DFT results

We ran HSE06 on a Cl atom occupying a S lattice site (Cl_S) (site 1 of 2) in ordered GeS0.25Se0.75 [Pm] (sublattice concentration 1/4) (remark: doubtful: it includes the strain energy of another functional's geometry) and found that its substitution energy is 0.76 eV. We ran HSE12 on the (10-10) surface of rhombohedral Po (12.4 Å thick) (remark: doubtful: it includes the strain energy of another functional's geometry) and found that its surface energy is 0.18 J/m2.